K3Lu3SeS5 (space group P31m) was studied in r2SCAN meta-GGA, where its calculated band gap equals 2.74 eV.
Within r2SCANh, AgHg2InS4 (space group I-42m) (+2% uniaxial strain along [001]) is found to have a calculated band gap of 0.87 eV.
Within r2SCAN meta-GGA, rhombohedral Ga4AlAs3Sb2 (space group R3m) (remark: doubtful: the gap is so narrow that the bands may be crossed or inverted) is found to have a calculated band gap of 0.03 eV.
Within r2SCAN+SOC, triclinic Mg2SiGeP3Bi (space group P1) is found to have a calculated band gap of 1.07 eV.
SnO2 (space group P42/nmc) was studied in DFT (PBEsol), where its calculated band gap equals 0.93 eV. In experiments on SnO2 (rutile, P42/mnm), the band gap is 3.54 eV (298 K, direct).
Within DFT (PBEsol), hexagonal MgO (magnesium oxide) (space group P63/m) is found to have a calculated band gap of 3.21 eV. In experiments on MgO (Fm-3m), the band gap is 7.8 eV (direct).
Within rSCAN, rhombohedral lead tin bromide Pb2SnBr6 (space group R-3m) (at 1 GPa) is found to have a calculated band gap of 2.29 eV.
Within PBEsol+DMFT, PtNi (space group R-3m) (+1% biaxial strain in the (11-20) plane) is found to have a calculated band gap of 0.00 eV. As measured, unstrained Pt0.5Ni0.5 (alloy, disordered fcc, Fm-3m) has a band gap of 0 eV (a metal, no gap).